First-principles data

bismite (Bi<sub>2</sub>O<sub>3</sub>) (ion: O, by: vacancy, directions: 1) was studied in PBEsol (on a learned potential's structures, which DFT didn't relax again where its forces were small, with any size correction from that potential's own relaxations) (remark: here with no correction for the supercell's size), where its migration barrier for O by vacancies along the easiest path equals 0.76 eV.
MgNiO<sub>4</sub>Si (space group Pnma) was studied in r2SCAN+U (on a learned potential's structures, which DFT didn't relax again where its forces were small, with any size correction from that potential's own relaxations), where its migration barrier for O by vacancies along the easiest path equals 1.24 eV.